Calculated properties

1. anatase TiO<sub>2</sub>(001) following replacement of oxygen by chlorine on the bare surface, 3.1 O/nm² removed and 2 Cl added per O, 1.28 nm² cell: r2SCAN+rVV10 (remark: a rebuilt layer, which a real surface needn't reach; from a provisional projection; the starting surface has a lower form) ICOHP(Cl-Ti), mean for added Cl bonded to 1 Ti -4.58 eV, ICOBI-derived mean bond order of Cl–Ti bonds formed by added Cl having 1 Ti in the first coordination shell 0.95